PBEsol gives trigonal Al<sub>3</sub>GaAsP<sub>3</sub> (P3m1) a formation energy of -0.5 eV per atom.